Simulation summary

Mg2Mn2S3Te (space group Cm), spins parallel by DFT (LDA) → magnetic moment per atom 1.23 μB per atom
Ta4Rh5P5 (space group I-4), P = 4 GPa by DFT-HSE06 → calculated band gap E_g 1.63 eV
CuSiF6 (space group P-31c), same cell size and shape as CuGeF6 by DFT-r2SCAN → magnetic moment per atom 0.12 μB per atom
Ga5As2Sb3 (space group I-4m2), uniaxially strained by +2.4% along [110] by r2SCANh → calculated smallest valence-to-conduction band gap at the same k-point 0.666 eV
AgAlZrTe4 (space group I-4) by DFT-HSE06 → calculated smallest valence-to-conduction band gap at the same k-point 1.949 eV
Be4ZnTe5 (space group I-4m2) by DFT-PBEsol → V/N 23.2 Å³ per atom
HfFe4Al8 (space group I4/mmm), P = 2.5 GPa by DFT-PBEsol → length of lattice vector a 8.446 Å, c 4.897 Å, density 5.873 g/cm^3, average nearest-neighbor distance 2.514 Å, shortest bond length from Al to its first coordination sphere 2.457 Å, largest Al–ligand distance in the first coordination shell 3.123 Å
Hf2Ir2Co2InSn (space group P-4m2) by PBEsol+SOC → average DOS within approximately ±0.2 eV of the Fermi level 0.416 states/eV per atom, maximum site-projected spin moment 1.237 Bohr magnetons, largest orbital moment magnitude on any atom 0.047 Bohr magnetons
KZn2I5 (space group C2) by DFT (LDA) → hole effective mass (harmonic mean over directions) 0.886 m₀
FeS2I (space group C2/m), +4.5% biaxial strain in the (001) plane by DFT-PBEsol → length of lattice vector a 6.284 Å, unit-cell parameter b 3.633 Å, c 7.536 Å, density 4.959 g/cm^3, average nearest-neighbor distance 2.395 Å, shortest bond length from Fe to its first coordination sphere 2.313 Å
Sr3Ca3SeTeS4 (space group C2) by DFT-HSE06 → calculated band gap E_g 2.91 eV
CsAuZnSe2 (space group Cmme) by DFT-PBEsol → incompressibility 23 GPa